Calculated properties

At the HSE06 level, Cd₄SSe₂Te (P4̄m2) shows a calculated smallest valence-to-conduction band gap at the same k-point of 1.342 eV.

At the optB88-vdW level, W₃Ta (P2/m) shows a DOS within ~0.2 eV of EF of 0.355 states/eV per atom and a ⟨vF⟩ of 7.671 10⁵ m/s.

According to PET-OMat-S+D3(BJ) (machine-learned potential), MoW₂S₆ (Cm) (+2.4% biaxial strain in the (001) plane, other dimensions held) has a lowest zone-center optical phonon frequency (negative if imaginary) of 107.7 1/cm.

According to r²SCAN, zinc-blende CdS (F-43m) (+1.5% shear strain between [110] and [001]) has an E_strain of 0.459 meV atom⁻¹ and a shear component of the stress tensor of 0.387 GPa.

According to PET-OMAD-S (machine-learned potential), ZnCuY (Cmcm) has a volume of 17.9 Å3/atom.

At the PBEsol+SOC level, Pt₄IrCo (C2/m) shows a net magnetic moment μ of 0.49 μB per atom.

At the PET-OMat-S (machine-learned potential) level, AuTi₃N (Pm3̄m) (remark: without LO-TO splitting) shows a maximum zone-center phonon frequency (no LO-TO splitting) of 638 1/cm.

At the MACE-MPA-0 (machine-learned potential) level, AlPt₃Hf₂ (R3̄m) shows a volume of 17.0 Å3/atom.

According to PBEsol, Sr3Sc2Li2O5Se2 (I4/mmm) has a lowest zone-center optical phonon frequency (negative if imaginary) of -37.25 1/cm, an orientationally averaged electronic relative permittivity εr,∞ of 4.824, an orientationally averaged refractive index in the long-wavelength limit of 2.196 and an optical anisotropy Δn (ne − no) of 0.002.

At the HSE06 level, SnHgCuAgTe₄ (I4̄) (at 6 GPa) shows a volume of 28.9 Å3/atom.

At the r2SCAN+SOC level, Th4N4BrF3 (I4mm) shows a formation energy per atom of -2.74 eV per atom.

At the PBEsol level, Mg₂SiTe₂Se₂ (Fmm2) shows a modulus of rigidity (Hill average) of 9.85 GPa, a VRH Young's modulus of 26.19 GPa, a highest Γ-point phonon frequency of the simulation cell of 411.3 1/cm, an energy of mixing ΔE_mix (reference states: Mg₂SiSe₄ and Mg₂SiTe₄, both in space group I4̄2m) of 6.495 meV atom⁻¹, a Poisson's ratio from the Hill-averaged bulk and shear moduli of 0.330 and a polycrystalline longitudinal sound velocity of 3.155 km/s.

According to r²SCAN, Ta2Nb2CN (P3m1) (-1% biaxial strain in the (11-20) plane) has a cell length a of 3.099 Å, a unit cell dimension c of 9.695 Å, a theoretical density of 11.71 g/cm3, an average nearest-neighbor distance ⟨dNN⟩ of 2.161 Å, a smallest first-neighbour distance of carbon of 2.166 Å and a distance from C to its farthest first-shell neighbor of 2.196 Å.

At the HSE06 level, B₅N₂P₂Sb (R3m) (remark: doubtful) shows a DOS within ~0.2 eV of EF of 0.097 states/eV per atom.

At the r²SCAN level, LaAl2SiSn (P3m1) shows a ρ(300 K) of 38.1 μΩ·cm.

According to r²SCAN, GaKSiSeS₃ (P1) has an average electron effective mass of 0.57 m_0.